According to B3LYP-D4/C-PCM with no outer waters, aqueous [MoO2(C6H6O7)(OH)]⁻ (distorted octahedral, singlet, ligand bound by 1 alcohol O and 2 carboxyl O, protonated at carboxyl O ×2; ligand, in any protonation state: citrate) has a r(O–H) for the most positive H of 0.978 angstrom, a zero-point vibrational energy of 394.0 kJ/mol and a coordination number of molybdenum of 6.

According to B3LYP-D4/C-PCM with no outer waters, WO(OH)5²⁻ (aq) (octahedral, doublet) has a r(O–H) for the most positive H of 0.969 angstrom, a zero-point vibrational energy of 173.4 kJ/mol and a coordination number of tungsten of 6.

According to B3LYP-D4/C-PCM with no outer waters, [Sc(OH)4(H2O)2]⁻ dissolved in water (distorted octahedral, singlet) has a r(O–H) for the most positive H of 0.970 angstrom, a zero-point vibrational energy of 248.6 kJ/mol and a coordination number of scandium of 6.

At the B3LYP-D4/C-PCM with no outer waters level, [GeCl2(OH)3]⁻ dissolved in water (trigonal bipyramidal, singlet) shows a r(O–H) for the most positive H of 0.972 angstrom, a zero-point vibrational energy of 113.6 kJ/mol and a coordination number of germanium of 5.

According to B3LYP-D4/C-PCM with no outer waters, [VO(OH)3(H2O)]⁻ dissolved in water (distorted trigonal bipyramidal, doublet) has a r(O–H) for the most positive H of 0.971 angstrom, a zero-point vibrational energy of 174.5 kJ/mol and a coordination number of vanadium of 5.

At the B3LYP-D4/C-PCM with no outer waters level, aqueous [VO(O2)(OH)2]⁻ (roughly square pyramidal, singlet, ligand bound by 2 O; ligand, in any protonation state: peroxide) shows a r(O–H) for the most positive H of 0.971 angstrom, a zero-point vibrational energy of 91.5 kJ/mol and a coordination number of vanadium of 5.

At the B3LYP-D4/C-PCM with no outer waters level, aqueous [Si(H3SiO4)(OH)3] (tetrahedral, singlet, ligand bound by 1 O, protonated at O ×3; ligand, in any protonation state: silicate) shows a r(O–H) for the most positive H of 0.969 angstrom, a zero-point vibrational energy of 236.9 kJ/mol and a coordination number of silicon of 4.

According to B3LYP-D4/C-PCM with no outer waters, [Cu(CN)(H2O)4]⁺(aq) (square pyramidal, doublet, ligand bound by 1 C; ligand, in any protonation state: cyanide) has a r(O–H) for the most positive H of 0.973 angstrom, a zero-point vibrational energy of 278.9 kJ/mol and a coordination number of copper of 5.

According to B3LYP-D4/C-PCM with no outer waters, [Ga(C2H3O2)2(H2O)4]⁺(aq) (octahedral, singlet, ligand bound by 2 carboxyl O; ligand, in any protonation state: acetate) has a r(O–H) for the most positive H of 0.973 angstrom, a zero-point vibrational energy of 531.7 kJ/mol and a coordination number of gallium of 6.

At the B3LYP-D4/C-PCM with no outer waters level, [VF5(H2O)] (solvent: water) (octahedral, singlet) shows a r(O–H) for the most positive H of 0.974 angstrom, a zero-point vibrational energy of 96.6 kJ/mol and a coordination number of vanadium of 6.

According to B3LYP-D4/C-PCM with no outer waters, [MoF3(OH)(H2O)2] (solvent: water) (distorted octahedral, triplet) has a r(O–H) for the most positive H of 0.973 angstrom, a zero-point vibrational energy of 179.8 kJ/mol and a coordination number of molybdenum of 6.

According to B3LYP-D4/C-PCM with no outer waters, [TiO(H3SiO4)2(H2O)3] (solvent: water) (distorted octahedral, singlet, ligand bound by 2 O, protonated at O ×6; ligand, in any protonation state: silicate) has a r(O–H) for the most positive H of 0.971 angstrom, a zero-point vibrational energy of 456.3 kJ/mol and a coordination number of titanium of 6.